r2SCAN gives CePdP in P63/mmc a P 3p PDOS per atom integrated over occupied states of 3.8 and a band center ε_3p − EF of occupied P states of -3.53 eV.

r2SCAN gives Pt5FeMn2 in Cmmm a Mn 3d PDOS per atom integrated over occupied states of 5.5, a band center ε_3d − EF of occupied Mn states of -3.14 eV, a Fe 3d PDOS per atom integrated over occupied states of 6.4, a band center ε_3d − EF of occupied Fe states of -4.07 eV, a Pt 5d PDOS per atom integrated over occupied states of 9.1 and a band center ε_5d − EF of occupied Pt states of -3.52 eV.

r2SCAN predicts that Zn8Rh3Ca3 in Immm has a Rh 4d PDOS per atom integrated over occupied states of 8.9, a band center ε_4d − EF of occupied Rh states of -2.09 eV, a Zn 3d PDOS per atom integrated over occupied states of 10 and a band center ε_3d − EF of occupied Zn states of -7.38 eV.

r²SCAN+rVV10 predicts that Mo2WTe2Se4 in P3m1 has a Te 5p PDOS per atom integrated over occupied states of 4.1, a normalized first moment of the occupied Te 5p projected density of states about the VBM of -3.32 eV, a Se 4p PDOS per atom integrated over occupied states of 4.2 and a normalized first moment of the occupied Se 4p projected density of states about the VBM of -3.83 eV.

r2SCAN predicts that olivine-type Mn2SiS4 in Pnma has a Mn 3d PDOS per atom integrated over occupied states of 5.3, a normalized first moment of the occupied Mn 3d projected density of states about the VBM of -3.02 eV, a Si 3p PDOS per atom integrated over occupied states of 2.2, a S 3p PDOS per atom integrated over occupied states of 4.9 and a normalized first moment of the occupied S 3p projected density of states about the VBM of -3.62 eV.

r2SCAN predicts that Ag3SrBa2 in P4/mmm has a Ba 5p PDOS per atom integrated over occupied states of 6.0, a band center ε_5p − EF of occupied Ba states of -14.39 eV, an Ag 4d PDOS per atom integrated over occupied states of 9.9 and a band center ε_4d − EF of occupied Ag states of -4.89 eV.

r²SCAN+rVV10 predicts that C14H13BrN2O2S in P-1 has a N 2p PDOS per atom integrated over occupied states of 3.5, a normalized first moment of the occupied N 2p projected density of states about the VBM of -5.11 eV, a S 3p PDOS per atom integrated over occupied states of 1.5, a normalized first moment of the occupied S 3p projected density of states about the VBM of -7.64 eV, a Br 4p PDOS per atom integrated over occupied states of 5.0 and a normalized first moment of the occupied Br 4p projected density of states about the VBM of -2.65 eV.

r2SCAN gives ZrSc2La in Pmmm a La 5d PDOS per atom integrated over occupied states of 2.8, a band center ε_5d − EF of occupied La states of -1.17 eV, a La 4f PDOS per atom integrated over occupied states of 0.1, a band center ε_4f − EF of occupied La states of -0.62 eV, a Sc 3d PDOS per atom integrated over occupied states of 1.7 and a band center ε_3d − EF of occupied Sc states of -0.93 eV.

r2SCAN predicts that Al2AgCa8 in Immm has an Ag 4d PDOS per atom integrated over occupied states of 9.9, a band center ε_4d − EF of occupied Ag states of -4.57 eV, an Al 3p PDOS per atom integrated over occupied states of 3.8 and a band center ε_3p − EF of occupied Al states of -1.11 eV.

r²SCAN+U+rVV10 gives NaTlMn2I8 in P-3 a Tl 6s PDOS per atom integrated over occupied states of 2.0, a band center ε_6s − EF of occupied Tl states of -4.63 eV, a Tl 6p PDOS per atom integrated over occupied states of 0.7, a Mn 3d PDOS per atom integrated over occupied states of 5.3, a band center ε_3d − EF of occupied Mn states of -3.69 eV and an I 5p PDOS per atom integrated over occupied states of 5.4.

r2SCAN predicts that Ni6GeS2 in I4mm has a Ni 3d PDOS per atom integrated over occupied states of 8.9, a band center ε_3d − EF of occupied Ni states of -2.22 eV, a Ge 4s PDOS per atom integrated over occupied states of 1.5, a band center ε_4s − EF of occupied Ge states of -10.36 eV, a Ge 4p PDOS per atom integrated over occupied states of 3.1 and a band center ε_4p − EF of occupied Ge states of -5.19 eV.

r2SCAN predicts that GaIrCo2 in F-43m has a Ga 4p PDOS per atom integrated over occupied states of 2.6 and a band center ε_4p − EF of occupied Ga states of -4.52 eV.

r²SCAN+rVV10 gives Nb4PTe4 in Pbam a Nb 4d PDOS per atom integrated over occupied states of 4.3, a band center ε_4d − EF of occupied Nb states of -2.99 eV, a P 3p PDOS per atom integrated over occupied states of 3.2, a band center ε_3p − EF of occupied P states of -6.21 eV, a Te 5s PDOS per atom integrated over occupied states of 1.8 and a band center ε_5s − EF of occupied Te states of -11.53 eV.

r²SCAN+rVV10 predicts that C22H12N4 in P-1 has a C 2p PDOS per atom integrated over occupied states of 2.7, a normalized first moment of the occupied C 2p projected density of states about the VBM of -5.11 eV, a H 1s PDOS per atom integrated over occupied states of 0.7, a normalized first moment of the occupied H 1s projected density of states about the VBM of -5.88 eV, a N 2p PDOS per atom integrated over occupied states of 3.5 and a normalized first moment of the occupied N 2p projected density of states about the VBM of -3.96 eV.

r²SCAN+rVV10 predicts that LaTl2KCl6 in P2_1/c has a La 4f PDOS per atom integrated over occupied states of 0.2, a normalized first moment of the occupied La 4f projected density of states about the VBM of -1.31 eV, a Cl 3p PDOS per atom integrated over occupied states of 5.5 and a normalized first moment of the occupied Cl 3p projected density of states about the VBM of -1.59 eV.

r²SCAN+rVV10 predicts that CsHI3 in P-1 has a Cs 5p PDOS per atom integrated over occupied states of 6.0, a normalized first moment of the occupied Cs 5p projected density of states about the VBM of -7.44 eV, a H 1s PDOS per atom integrated over occupied states of 0.7, a normalized first moment of the occupied H 1s projected density of states about the VBM of -4.67 eV, an I 5p PDOS per atom integrated over occupied states of 5.3 and a normalized first moment of the occupied I 5p projected density of states about the VBM of -1.34 eV.